Simulation summary

At the DFT-r2SCAN level, Ca4ZrN4 (P-1) shows a ΔE_f of -1.33 eV atom⁻¹.

According to DFT-r2SCAN, La4ThN5 (I4/m) (no spin) has a ΔE_f of -1.62 eV atom⁻¹.

At the r²SCAN+rVV10 level, AgCdInS3 (C222) shows a ΔE_f of -0.62 eV atom⁻¹.

According to DFT-HSE06, Ba7CrNb4V4O24 (C2) has a ΔE_f of -2.90 eV atom⁻¹.

According to DFT-r2SCAN, Hf5N4 (I4/m) has a ΔE_f of -1.74 eV atom⁻¹.

At the DFT-r2SCAN level, ReB3 (P-6m2) shows a ΔE_f of -0.32 eV atom⁻¹.

According to DFT-r2SCAN, Sc2Mo (Cmme) has a ΔE_f of 0.19 eV atom⁻¹.

According to DFT-r2SCAN, DyAgTe2 (P-421m) has a ΔE_f of -1.09 eV atom⁻¹.

At the r²SCANh level, Cu16MgHg7Ge8S32 (Cm) shows a ΔE_f of -0.46 eV atom⁻¹.

According to DFT-r2SCAN, MnZr23N12 (Pmm2) has a ΔE_f of -1.32 eV atom⁻¹.

According to DFT-r2SCAN, Pt3Au2 (R-3m) has a ΔE_f of 0.03 eV atom⁻¹.

At the DFT-r2SCAN level, AlTaO4 (C2/m) shows a ΔE_f of -3.21 eV atom⁻¹.